DFT results

orthorhombic V3B4 (Immm) by PET-OMAD-S (machine-learned potential) → frequency of the lowest Γ-point optical mode (negative values denote imaginary frequencies) 235.5 cm^-1
cubic CuAg3 (Pm-3m) by PET-OMAD-S (machine-learned potential) → frequency of the lowest Γ-point optical mode (negative values denote imaginary frequencies) 114.8 cm^-1